At the r2SCAN+rVV10 level, Hg₂USe₂ in No. 12 shows a resistivity × MFP, worst axis of 88.8 ×10⁻¹⁶ Ω m² and a spin polarization of the current of 25 %.

At the r²SCAN level, Na2CaLuF8 in I-4m2 shows a resistivity × MFP, worst axis of 55.0 ×10⁻¹⁶ Ω m² and a spin polarization of the current of -100 %.

According to r²SCAN, Ti₄InC₂Bi in No. 187 has a resistivity × MFP, worst axis of 103 ×10⁻¹⁶ Ω m².

At the r2SCAN+rVV10 level, AgTi2Te4 in P-1 shows a resistivity × MFP, worst axis of 179 ×10⁻¹⁶ Ω m².

At the r²SCAN level, CaSc₂Pd₂ in No. 127 shows a resistivity × MFP, worst axis of 17.1 ×10⁻¹⁶ Ω m².

At the r²SCAN level, Hf4FeCo in I422 shows a resistivity × MFP, worst axis of 23.3 ×10⁻¹⁶ Ω m².

At the r2SCAN+rVV10 level, La₃Sb₂S in No. 70 shows a resistivity × MFP, worst axis of 39.8 ×10⁻¹⁶ Ω m².

At the r²SCAN level, MnRh3Zn4 in P4/mmm shows a resistivity × MFP, worst axis of 26.2 ×10⁻¹⁶ Ω m² and a spin polarization of the current of 26 %.

At the r²SCAN level, Ca₃Ir₂Al₂ in No. 57 shows a resistivity × MFP, worst axis of 46.1 ×10⁻¹⁶ Ω m².

At the r²SCAN level, TaVRh in No. 38 shows a resistivity × MFP, worst axis of 19.9 ×10⁻¹⁶ Ω m².

At the r²SCAN level, Zr₈Rh₃Ag in No. 123 shows a resistivity × MFP, worst axis of 42.9 ×10⁻¹⁶ Ω m².

At the r²SCAN level, Au₅In₂Sb₂ in No. 2 shows a resistivity × MFP, worst axis of 14.6 ×10⁻¹⁶ Ω m².

According to r²SCAN, Y2Pt7Ga12 in P-6 has a resistivity × MFP, worst axis of 72.7 ×10⁻¹⁶ Ω m².

According to r²SCAN, MoFe2B4 in Immm has a resistivity × MFP, worst axis of 22.8 ×10⁻¹⁶ Ω m².

According to r²SCAN, Ba₂Zn₃In₄Sn in No. 115 has a resistivity × MFP, worst axis of 42.7 ×10⁻¹⁶ Ω m².

At the r²SCAN level, Ti₅BBi₃ in No. 193 shows a resistivity × MFP, worst axis of 46.0 ×10⁻¹⁶ Ω m².

According to r²SCAN, Sc₃AgS in No. 62 has a resistivity × MFP, worst axis of 94.3 ×10⁻¹⁶ Ω m².

At the r²SCAN level, Ca5Ga in P4/mmm shows a resistivity × MFP, worst axis of 21.9 ×10⁻¹⁶ Ω m².

According to r²SCAN, ScNi₄Ga₂ in No. 69 has a resistivity × MFP, worst axis of 13.1 ×10⁻¹⁶ Ω m².

At the r²SCAN level, Li₄RhH₄ in No. 87 shows a resistivity × MFP, worst axis of 25.2 ×10⁻¹⁶ Ω m².

At the r²SCAN level, Y₂Pd₄InAl in No. 164 shows a resistivity × MFP, worst axis of 18.4 ×10⁻¹⁶ Ω m².

At the r²SCAN level, Zr₂CrAl₃ in No. 194 shows a resistivity × MFP, worst axis of 30.2 ×10⁻¹⁶ Ω m² and a spin polarization of the current of 9 %.

At the r²SCAN level, Sr₂In₃Sn₂ in No. 12 shows a resistivity × MFP, worst axis of 72.1 ×10⁻¹⁶ Ω m².

According to r²SCAN, La₅Mg₄Al₄ in No. 87 has a resistivity × MFP, worst axis of 32.7 ×10⁻¹⁶ Ω m² and a spin polarization of the current of -2 %.